| Formula | Space group | System | Theory | Ionization energy [eV] |
|---|---|---|---|---|
| CaV2O6 | C2/c | (001) surface, 5.6 Å film | MS-PBEl | 8.29 |
| (11-20) TlMnAsI6 surface | P312 | 3.7 Å thin film | DFT-HSE06 | 6.40 |
| BaAg2SiSe2Te2 | C2 | (100) surface, 3.7 Å film | DFT-r2SCAN | 5.48 |
| (11-20) Ga5N2As2Sb surface | R3m | 3.7 Å thin film | WC | 5.27 |
| (11-20) ordered In0.25Al0.75As0.5Sb0.5 surface | R3m | 8.5 Å thin film | DFT-PBEsol | 5.00 |
| (010) BaSI surface | C2/m | 12.7 Å thin film | HSEsol+SOC | 5.17 |
| Cu2GeSe3 | Cmc21 | (010) surface, 10.1 Å film | PBEsol+D3(BJ) | 4.94 |
| Ca2BiF | P4/nmm | (001) surface, 8.8 Å film | r2SCAN+D3(BJ)-ATM+SOC | 2.69 |